Calculated properties

monoclinic HfO₂, gold in an interstitial position by G₀W₀@r2SCAN + r2SCAN relaxation energies (remark: a lower state may be missing; spin-orbit coupling matters here, and is left out; less sure for a partly filled d or f shell; the carriers may be the host's own; the host's gap may be too narrow; not converged with the cell's size; not checked against measurements) -> (+1/-1) defect level above the top of the valence band 3.87 eV